Calculated properties

Calculations on Ba3Rh2WO9 (space group P63/mmc, No. 194) with HSE06 yield a calculated band gap of 3.25 eV.
With r2SCAN, we obtain for Ba2Sr3Al5Ge (space group P-6m2) an electrons per atom (filled shells, Ge 4p) of 4.2 and a band centre from the Fermi level (filled shells, Ge 4p) of -1.04 eV.